Simulation summary

compound & space group & case & theory & remark & result \\
\hline
Cs2PbTe2 & Ibam & +2.4% biaxial strain in the (001) plane & PBEsol & - & E$_{strained}$ − E$_{unstrained}$ 4.275 meV per atom; ⟨σ$_{∥}$⟩ (tension positive) 0.562 GPa \\
MnCa$_{2}$O$_{3}$ & Immm & uniaxial [010] strain of +3.6% & rigid-ion Morse (force field) & - & E$_{strained}$ − E$_{unstrained}$ 10.54 meV per atom; σ (uniaxial, tension positive) 6.799 GPa \\
Ir$_{2}$TiWO$_{8}$ & Cmm2 & -0.5% biaxial strain parallel to (100) & LDA & - & E$_{strained}$ − E$_{unstrained}$ 1.074 meV per atom; ⟨σ$_{∥}$⟩ (tension positive) -3.331 GPa \\
BiLuC$_{3}$N$_{6}$ & R3 & +2% biaxial strain parallel to (0001) & PET-OMat-S (machine-learned potential) & - & E$_{strained}$ − E$_{unstrained}$ 3.182 meV per atom; ⟨σ$_{∥}$⟩ (tension positive) 1.503 GPa \\
CdZnGeSe4 & I-4 & -4.5% biaxial strain in the (001) plane & LDA & - & E$_{strained}$ − E$_{unstrained}$ 29.35 meV per atom; ⟨σ$_{∥}$⟩ (tension positive) -4.526 GPa \\
Tl2RhF6 & Fm-3m & -1% uniaxial strain along [110] & PET-OMat-S (machine-learned potential) & - & E$_{strained}$ − E$_{unstrained}$ 0.059 meV per atom; σ (uniaxial, tension positive) -0.111 GPa \\
Ba2SeH2 & I4/mmm & +0.8% uniaxial strain along [100] & r2SCAN & - & E$_{strained}$ − E$_{unstrained}$ 0.289 meV per atom; σ (uniaxial, tension positive) 0.587 GPa \\
kesterite ZnCu$_{2}$GeS$_{4}$ & I$\bar{4}$ & uniaxial [110] strain of -2% & LDA & - & E$_{strained}$ − E$_{unstrained}$ 2.511 meV per atom; σ (uniaxial, tension positive) -2.186 GPa \\
Al$_{4}$Co$_{3}$ & I4/mmm & +1.5% biaxial strain parallel to (001) & rVV10 & - & E$_{strained}$ − E$_{unstrained}$ 3.263 meV per atom; ⟨σ$_{∥}$⟩ (tension positive) 2.663 GPa \\
Os$_{2}$Sb$_{2}$TeS & P$\bar{1}$ & uniaxial [010] strain of -1.2% & MACE-MPA-0+D3(BJ) (machine-learned potential) & - & E$_{strained}$ − E$_{unstrained}$ 1.806 meV per atom; σ (uniaxial, tension positive) -2.386 GPa \\
Ti3Cu4 & I4/mmm & -2.4% biaxial strain in the (001) plane & EAM (force field) & doubtful: it relaxed to a cell whose proportions differ from the given one's by over 8% & E$_{strained}$ − E$_{unstrained}$ 3.393 meV per atom; ⟨σ$_{∥}$⟩ (tension positive) -1.450 GPa \\
Al$_{3}$GaBP$_{5}$ & R3m & +1% biaxial strain parallel to (10$\bar{1}$0) & PET-MAD-S 1.6 (machine-learned potential) & - & E$_{strained}$ − E$_{unstrained}$ 2.395 meV per atom; ⟨σ$_{∥}$⟩ (tension positive) 1.954 GPa \\
Mn2SiGe & P21 & +0.8% biaxial strain in the (001) plane & PET-OMat-S (machine-learned potential) & - & E$_{strained}$ − E$_{unstrained}$ 1.297 meV per atom; ⟨σ$_{∥}$⟩ (tension positive) 1.963 GPa \\
TbNaSe$_{2}$ & R$\bar{3}$m & -3% biaxial strain parallel to (11$\bar{2}$0) & MACE-MPA-0 (machine-learned potential) & - & E$_{strained}$ − E$_{unstrained}$ 12.17 meV per atom; ⟨σ$_{∥}$⟩ (tension positive) -2.595 GPa \\
AuAg$_{2}$Pt$_{3}$Mg$_{6}$Ba$_{3}$ & Fmm2 & (010) biaxial strain, ε$_{∥}$ = +3%, ε$_{⊥}$ = 0 & PET-OMAD-S (machine-learned potential) & - & E$_{strained}$ − E$_{unstrained}$ 14.69 meV per atom; ⟨σ$_{∥}$⟩ (tension positive) 3.077 GPa \\
Mo$_{2}$S$_{2}$SeTe & - & 2D slab, ε$_{biax}$ = +2.4% in plane & LDA & - & E$_{strained}$ − E$_{unstrained}$ 14.59 meV per atom; mean in-plane 2D stress (positive = tensile) 3.287 N/m \\